Calculated properties

According to scalar-relativistic MP2, an isolated pair of neutral Nb and Hg atoms (lowest electronic state found, relative to the separate atoms) (remark: not checked against measurements) has an interaction energy ΔE_int at 1.4 Å of 49.36 eV, an interaction energy ΔE_int at 1.5 Å of 33.13 eV, an interaction energy ΔE_int at 1.6 Å of 22.24 eV, an interaction energy ΔE_int at 1.8 Å of 9.879 eV, an interaction energy ΔE_int at 2 Å of 4.093 eV and an interaction energy ΔE_int at 2.2 Å of 1.409 eV.

According to scalar-relativistic PBE0, an isolated pair of neutral Br and In atoms (lowest electronic state found, relative to the separate atoms) (remark: not checked against measurements) has an interaction energy ΔE_int at 2.2 Å of -3.283 eV.

At the scalar-relativistic PBE0 level, a pair of neutral Nb atoms in vacuum (lowest electronic state found, relative to the separate atoms) (remark: not checked against measurements) shows an interaction energy ΔE_int at 1.3 Å of 36.66 eV, an interaction energy ΔE_int at 1.4 Å of 19.61 eV, an interaction energy ΔE_int at 1.5 Å of 9.196 eV, an interaction energy ΔE_int at 1.6 Å of 3.103 eV, an interaction energy ΔE_int at 1.8 Å of -2.212 eV and an interaction energy ΔE_int at 2 Å of -3.283 eV.

According to scalar-relativistic ωB97M-V, an isolated As⁰–Pd⁰ atom pair (lowest electronic state found, relative to the separate atoms) (remark: not checked against measurements) has an interaction energy ΔE_int at 0.7 Å of 706.1 eV, an interaction energy ΔE_int at 0.8 Å of 435.0 eV, an interaction energy ΔE_int at 0.9 Å of 273.4 eV, an interaction energy ΔE_int at 1 Å of 170.9 eV, an interaction energy ΔE_int at 1.1 Å of 104.9 eV and an interaction energy ΔE_int at 1.2 Å of 64.30 eV.

At the scalar-relativistic PBE0 level, an isolated O⁰–Mo⁰ atom pair (lowest electronic state found, relative to the separate atoms) (remark: not checked against measurements) shows an interaction energy ΔE_int at 1 Å of 34.21 eV, an interaction energy ΔE_int at 1.1 Å of 17.11 eV, an interaction energy ΔE_int at 1.2 Å of 6.984 eV, an interaction energy ΔE_int at 1.3 Å of 1.001 eV, an interaction energy ΔE_int at 1.4 Å of -2.355 eV and an interaction energy ΔE_int at 1.5 Å of -3.997 eV.

According to scalar-relativistic PBE0, an isolated H⁰–Na⁰ atom pair (lowest electronic state found, relative to the separate atoms) (remark: not checked against measurements) has an interaction energy ΔE_int at 0.25 Å of 182.1 eV, an interaction energy ΔE_int at 0.3 Å of 120.2 eV, an interaction energy ΔE_int at 0.35 Å of 82.53 eV, an interaction energy ΔE_int at 0.4 Å of 58.81 eV, an interaction energy ΔE_int at 0.45 Å of 43.42 eV and an interaction energy ΔE_int at 0.5 Å of 33.13 eV.

At the scalar-relativistic ωB97M-V level, an isolated pair of neutral Li and Bi atoms (lowest electronic state found, relative to the separate atoms) (remark: not checked against measurements; lacks spin-orbit coupling, which matters here) shows an interaction energy ΔE_int at 2.2 Å of -0.960 eV and an interaction energy ΔE_int at 2.4 Å of -1.430 eV.

According to scalar-relativistic MP2, an isolated Ga⁰–Mo⁰ atom pair (lowest electronic state found, relative to the separate atoms) (remark: not checked against measurements) has an interaction energy ΔE_int at 1 Å of 141.3 eV, an interaction energy ΔE_int at 1.1 Å of 90.93 eV, an interaction energy ΔE_int at 1.2 Å of 58.89 eV, an interaction energy ΔE_int at 1.3 Å of 38.47 eV, an interaction energy ΔE_int at 1.4 Å of 24.55 eV and an interaction energy ΔE_int at 1.5 Å of 15.67 eV.

At the scalar-relativistic r²SCAN level, an isolated B⁰–Sn⁰ atom pair (lowest electronic state found, relative to the separate atoms) (remark: not checked against measurements) shows an interaction energy ΔE_int at 0.4 Å of 993.3 eV, an interaction energy ΔE_int at 0.45 Å of 736.5 eV, an interaction energy ΔE_int at 0.5 Å of 556.3 eV, an interaction energy ΔE_int at 0.6 Å of 320.3 eV, an interaction energy ΔE_int at 0.7 Å of 187.9 eV and an interaction energy ΔE_int at 0.8 Å of 114.2 eV.

At the scalar-relativistic MP2 level, an isolated pair of neutral K and Pb atoms (lowest electronic state found, relative to the separate atoms) (remark: not checked against measurements; lacks spin-orbit coupling, which matters here) shows an interaction energy ΔE_int at 1 Å of 190.1 eV, an interaction energy ΔE_int at 1.1 Å of 128.8 eV, an interaction energy ΔE_int at 1.2 Å of 88.63 eV, an interaction energy ΔE_int at 1.3 Å of 61.59 eV, an interaction energy ΔE_int at 1.4 Å of 43.08 eV and an interaction energy ΔE_int at 1.5 Å of 30.28 eV.

At the scalar-relativistic PBE0 level, an isolated Ca⁰–Te⁰ atom pair (lowest electronic state found, relative to the separate atoms) (remark: not checked against measurements) shows an interaction energy ΔE_int at 0.25 Å of 10668.0 eV, an interaction energy ΔE_int at 0.3 Å of 6967.9 eV, an interaction energy ΔE_int at 0.35 Å of 4700.0 eV, an interaction energy ΔE_int at 0.4 Å of 3302.6 eV, an interaction energy ΔE_int at 0.45 Å of 2403.4 eV and an interaction energy ΔE_int at 0.5 Å of 1802.2 eV.

According to scalar-relativistic PBE0, an isolated pair of neutral Fe and Rh atoms (lowest electronic state found, relative to the separate atoms) (remark: not checked against measurements) has an interaction energy ΔE_int at 1.2 Å of 37.41 eV, an interaction energy ΔE_int at 1.3 Å of 22.03 eV, an interaction energy ΔE_int at 1.4 Å of 12.99 eV, an interaction energy ΔE_int at 1.5 Å of 6.863 eV, an interaction energy ΔE_int at 1.6 Å of 3.187 eV and an interaction energy ΔE_int at 1.8 Å of -0.625 eV.

According to scalar-relativistic ωB97M-V, an isolated pair of neutral V and Ta atoms (lowest electronic state found, relative to the separate atoms) (remark: not checked against measurements; lacks spin-orbit coupling, which matters here) has an interaction energy ΔE_int at 1.6 Å of 2.464 eV, an interaction energy ΔE_int at 1.8 Å of -0.565 eV and an interaction energy ΔE_int at 2 Å of -1.099 eV.

According to scalar-relativistic MP2, an isolated Zn⁰–Kr⁰ atom pair (lowest electronic state found, relative to the separate atoms) (remark: not checked against measurements) has an interaction energy ΔE_int at 1.4 Å of 23.61 eV, an interaction energy ΔE_int at 1.5 Å of 16.25 eV, an interaction energy ΔE_int at 1.6 Å of 11.34 eV, an interaction energy ΔE_int at 1.8 Å of 5.811 eV, an interaction energy ΔE_int at 2 Å of 3.189 eV and an interaction energy ΔE_int at 2.2 Å of 1.835 eV.

According to scalar-relativistic LDA, an isolated Cu⁰–Sn⁰ atom pair (lowest electronic state found, relative to the separate atoms) (remark: not checked against measurements) has an interaction energy ΔE_int at 0.3 Å of 8966.6 eV, an interaction energy ΔE_int at 0.35 Å of 6014.4 eV, an interaction energy ΔE_int at 0.4 Å of 4202.6 eV, an interaction energy ΔE_int at 0.45 Å of 3019.3 eV, an interaction energy ΔE_int at 0.5 Å of 2151.9 eV and an interaction energy ΔE_int at 0.6 Å of 1144.9 eV.

According to scalar-relativistic MP2, an isolated pair of neutral Mo and Os atoms (lowest electronic state found, relative to the separate atoms) (remark: not checked against measurements) has an interaction energy ΔE_int at 0.45 Å of 5100.4 eV, an interaction energy ΔE_int at 0.5 Å of 3595.3 eV, an interaction energy ΔE_int at 0.6 Å of 1921.0 eV, an interaction energy ΔE_int at 0.7 Å of 1100.4 eV, an interaction energy ΔE_int at 0.8 Å of 644.0 eV and an interaction energy ΔE_int at 0.9 Å of 378.1 eV.

At the scalar-relativistic CCSD(T) level, an isolated Cl⁰–Fe⁰ atom pair (lowest electronic state found, relative to the separate atoms) (remark: not checked against measurements; less sure, as one determinant describes the pair poorly) shows an interaction energy ΔE_int at 1.6 Å of 0.979 eV and an interaction energy ΔE_int at 1.8 Å of -1.970 eV.

According to scalar-relativistic MP2, an isolated Se⁰–Y⁰ atom pair (lowest electronic state found, relative to the separate atoms) (remark: not checked against measurements) has an interaction energy ΔE_int at 0.4 Å of 3950.0 eV, an interaction energy ΔE_int at 0.45 Å of 2838.1 eV, an interaction energy ΔE_int at 0.6 Å of 1134.8 eV, an interaction energy ΔE_int at 0.7 Å of 646.3 eV, an interaction energy ΔE_int at 0.8 Å of 396.6 eV and an interaction energy ΔE_int at 0.9 Å of 256.1 eV.

At the scalar-relativistic r²SCAN level, an isolated pair of neutral Cr and Sb atoms (lowest electronic state found, relative to the separate atoms) (remark: not checked against measurements) shows an interaction energy ΔE_int at 2.2 Å of -1.014 eV and an interaction energy ΔE_int at 2.4 Å of -1.595 eV.

At the scalar-relativistic ωB97M-V level, an isolated Tc⁰–Hf⁰ atom pair (lowest electronic state found, relative to the separate atoms) (remark: not checked against measurements; lacks spin-orbit coupling, which matters here) shows an interaction energy ΔE_int at 1.8 Å of -1.151 eV and an interaction energy ΔE_int at 2 Å of -3.004 eV.

According to scalar-relativistic MP2, an isolated Ar⁰–La⁰ atom pair (lowest electronic state found, relative to the separate atoms) (remark: not checked against measurements; less sure, as one determinant describes the pair poorly) has an interaction energy ΔE_int at 2.2 Å of 2.984 eV.

According to scalar-relativistic PBE0, an isolated P⁰–As⁰ atom pair (lowest electronic state found, relative to the separate atoms) (remark: not checked against measurements) has an interaction energy ΔE_int at 0.5 Å of 992.2 eV, an interaction energy ΔE_int at 0.6 Å of 557.4 eV, an interaction energy ΔE_int at 0.7 Å of 318.8 eV, an interaction energy ΔE_int at 0.8 Å of 193.4 eV, an interaction energy ΔE_int at 0.9 Å of 123.4 eV and an interaction energy ΔE_int at 1 Å of 80.83 eV.

At the scalar-relativistic PBE0 level, an isolated Re⁰–Hg⁰ atom pair (lowest electronic state found, relative to the separate atoms) (remark: not checked against measurements; lacks spin-orbit coupling, which matters here) shows an interaction energy ΔE_int at 1.2 Å of 135.5 eV, an interaction energy ΔE_int at 1.3 Å of 89.02 eV, an interaction energy ΔE_int at 1.4 Å of 59.48 eV, an interaction energy ΔE_int at 1.5 Å of 40.39 eV, an interaction energy ΔE_int at 1.6 Å of 27.46 eV and an interaction energy ΔE_int at 1.8 Å of 12.67 eV.

According to scalar-relativistic Hartree-Fock, an isolated S⁰–Br⁰ atom pair (lowest electronic state found, relative to the separate atoms) (remark: not checked against measurements) has an interaction energy ΔE_int at 1.1 Å of 72.34 eV, an interaction energy ΔE_int at 1.2 Å of 46.73 eV, an interaction energy ΔE_int at 1.3 Å of 29.42 eV, an interaction energy ΔE_int at 1.4 Å of 17.96 eV, an interaction energy ΔE_int at 1.5 Å of 10.49 eV and an interaction energy ΔE_int at 1.6 Å of 5.700 eV.

At the scalar-relativistic Hartree-Fock level, an isolated I⁰–Ta⁰ atom pair (lowest electronic state found, relative to the separate atoms) (remark: not checked against measurements) shows an interaction energy ΔE_int at 0.9 Å of 479.9 eV and an interaction energy ΔE_int at 1 Å of 310.9 eV.

According to scalar-relativistic CCSD(T), an isolated K⁰–W⁰ atom pair (lowest electronic state found, relative to the separate atoms) (remark: not checked against measurements) has an interaction energy ΔE_int at 0.45 Å of 2607.1 eV, an interaction energy ΔE_int at 0.5 Å of 1868.8 eV, an interaction energy ΔE_int at 0.6 Å of 1031.5 eV, an interaction energy ΔE_int at 0.7 Å of 607.8 eV, an interaction energy ΔE_int at 0.8 Å of 367.3 eV and an interaction energy ΔE_int at 0.9 Å of 226.9 eV.

At the scalar-relativistic PBE0 level, an isolated K⁰–Sr⁰ atom pair (lowest electronic state found, relative to the separate atoms) (remark: not checked against measurements) shows an interaction energy ΔE_int at 2 Å of 6.404 eV, an interaction energy ΔE_int at 2.2 Å of 3.950 eV, an interaction energy ΔE_int at 2.4 Å of 2.609 eV, an interaction energy ΔE_int at 2.6 Å of 1.810 eV, an interaction energy ΔE_int at 2.8 Å of 1.284 eV and an interaction energy ΔE_int at 3 Å of 0.916 eV.

According to scalar-relativistic LDA, an isolated pair of neutral Sr and Lu atoms (lowest electronic state found, relative to the separate atoms) (remark: not checked against measurements) has an interaction energy ΔE_int at 0.35 Å of 9147.6 eV, an interaction energy ΔE_int at 0.4 Å of 6249.6 eV, an interaction energy ΔE_int at 0.45 Å of 4404.9 eV, an interaction energy ΔE_int at 0.5 Å of 3155.7 eV, an interaction energy ΔE_int at 0.6 Å of 1646.8 eV and an interaction energy ΔE_int at 0.7 Å of 924.1 eV.

According to scalar-relativistic LDA, an isolated Tc⁰–Tl⁰ atom pair (lowest electronic state found, relative to the separate atoms) (remark: not checked against measurements; lacks spin-orbit coupling, which matters here) has an interaction energy ΔE_int at 1.1 Å of 179.7 eV, an interaction energy ΔE_int at 1.2 Å of 117.3 eV, an interaction energy ΔE_int at 1.3 Å of 77.01 eV, an interaction energy ΔE_int at 1.4 Å of 50.59 eV, an interaction energy ΔE_int at 1.5 Å of 33.16 eV and an interaction energy ΔE_int at 1.6 Å of 21.28 eV.

At the scalar-relativistic LDA level, an isolated Zr⁰–Lu⁰ atom pair (lowest electronic state found, relative to the separate atoms) (remark: not checked against measurements) shows an interaction energy ΔE_int at 0.35 Å of 9561.3 eV, an interaction energy ΔE_int at 0.4 Å of 6543.9 eV, an interaction energy ΔE_int at 0.45 Å of 4605.1 eV, an interaction energy ΔE_int at 0.5 Å of 3270.5 eV, an interaction energy ΔE_int at 0.6 Å of 1698.9 eV and an interaction energy ΔE_int at 0.7 Å of 955.5 eV.

At the scalar-relativistic CCSD(T) level, an isolated Be⁰–Zr⁰ atom pair (lowest electronic state found, relative to the separate atoms) (remark: not checked against measurements) shows an interaction energy ΔE_int at 1.4 Å of 6.364 eV, an interaction energy ΔE_int at 1.5 Å of 4.465 eV, an interaction energy ΔE_int at 1.6 Å of 3.135 eV, an interaction energy ΔE_int at 1.8 Å of 1.476 eV, an interaction energy ΔE_int at 2 Å of 0.547 eV and an interaction energy ΔE_int at 2.2 Å of -0.035 eV.

According to scalar-relativistic ωB97M-V, an isolated Cd⁰–Sn⁰ atom pair (lowest electronic state found, relative to the separate atoms) (remark: not checked against measurements) has an interaction energy ΔE_int at 1.4 Å of 49.43 eV, an interaction energy ΔE_int at 1.5 Å of 32.30 eV, an interaction energy ΔE_int at 1.6 Å of 21.18 eV, an interaction energy ΔE_int at 1.8 Å of 9.028 eV, an interaction energy ΔE_int at 2 Å of 3.587 eV and an interaction energy ΔE_int at 2.2 Å of 1.117 eV.